Simulation summary

NdNiRuGe$_2$(001) surface (space group P4/nmm, tetragonal)
functional: RPBE
activation barrier E$_a$ for CO(ads) dissociation calculated with the RPBE functional: 1.69 eV
DFT-RPBE CO dissociation barrier starting from the gas-phase molecule: 1.20 eV
RPBE dissociative adsorption energy of CO (adjacent fragments): 0.25 eV
E$_{TS}$ for CO dissociation in RPBE: 1.20 eV
adsorption energy of intact CO (RPBE): -0.49 eV